Simulation summary

Formula & Symmetry & System & Theory & Remark & B$_{0}$ [GPa] \\
\hline
Zn2P2O7 & P21/c & - & MACE-MPA-0 (machine-learned potential) & - & 102 \\
CaF$_{5}$Ga & C2/m & - & SevenNet-0 (machine-learned potential) & - & 75 \\
AlAs$_{3}$Ga$_{4}$P$_{2}$ & Imm2 & - & DFT-r2SCAN & - & 79 \\
BaCd$_{2}$Rb$_{2}$S$_{4}$ & C2/m & - & PET-MAD-S 1.6 (machine-learned potential) & - & 17 \\
Mo$_{3}$Ti & Fm$\bar{3}$m & at p = 5 GPa & DFT-PBEsol & - & 257 \\
AlFSe & P$\bar{1}$ & - & PET-MAD-S 1.6+D3(BJ) (machine-learned potential) & - & 30 \\
GaInLa$_{4}$N$_{2}$ & P$\bar{6}$m2 & - & MACE-MPA-0 (machine-learned potential) & - & 51 \\
Pb5CdSe3S3 & P4/mmm & - & SOGGA & - & 58 \\
Hf$_{4}$N$_{4}$Nb & I4/m & - & DFT-r2SCAN & - & 254 \\
LiO$_{3}$Ru & R3c & - & MACE-MPA-0 (machine-learned potential) & - & 144 \\
TaPd2Cu & I4/mmm & - & PET-OMat-S (machine-learned potential) & - & 214 \\
OV$_{3}$ & I$\bar{4}$2m & - & PET-OMAD-S (machine-learned potential) & - & 162 \\
Br$_{6}$Ca$_{6}$O$_{2}$S & P$\bar{3}$1m & - & r2SCAN+D3(BJ) & - & 27 \\
Cl$_{6}$Fr$_{2}$KSc & Fm$\bar{3}$m & - & PET-MAD-S 1.6 (machine-learned potential) & - & 20 \\
NiSi$_{2}$Ta$_{2}$ & P4/mbm & - & PET-OMat-S (machine-learned potential) & - & 197 \\
HfMn$_{2}$Zn$_{3}$ & P4/mmm & constrained to the HfTi$_{2}$Zn$_{3}$ lattice & DFT-PBEsol & - & 76 \\
CdMgNSc & R3m & - & DFT-PBEsol & - & 72 \\
Co$_{2}$Cu$_{2}$O$_{6}$Te & C2/m & - & MACE-MPA-0 (machine-learned potential) & - & 77 \\
CoCu$_{3}$Ni$_{12}$ & P4/mmm & - & EAM (force field) & - & 171 \\
PbPdTi & F$\bar{4}$3m & - & DFT (LDA) & - & 133 \\
AlGa$_{2}$NiRu$_{2}$Ti$_{3}$ & Amm2 & - & SevenNet-0 (machine-learned potential) & - & 151 \\
AuF$_{6}$Ir & R$\bar{3}$ & - & SevenNet-0 (machine-learned potential) & doubtful: it relaxed to a cell whose proportions differ from the given one's by over 8% & 12 \\
AlAs$_{2}$BiGa$_{2}$ & P3m1 & - & DFT-r2SCAN & - & 60 \\
CoIrSi$_{2}$Sr$_{2}$ & P$\bar{4}$m2 & - & SevenNet-0 (machine-learned potential) & doubtful: it relaxed to a cell whose proportions differ from the given one's by over 8% & 41 \\